DFT results

r2SCAN with semicore states predicts that the 24 Zn atoms in low-density non-crystalline InGaZnO4 (mass density 4.75 g/cm³) (defect-free, melt-quenched sample 4) (remark: such values missed their lab check; a learned potential made the glass) has an average absolute nuclear quadrupole coupling constant C_Q of ⁶⁷Zn across all sites of 27.8 MHz and an average magnitude of C_Q(⁶⁷Zn) for the 22 Zn atoms bonded to 4 O of 25.7 MHz.